First-principles data

crystal & symmetry & case & functional & theoretical gap between filled and empty levels [eV] \\
\hline
GeSi₈C & Cm & Vac_C (q = 0) center, 60 atoms per supercell & DFT (PBEsol) & 0.000 \\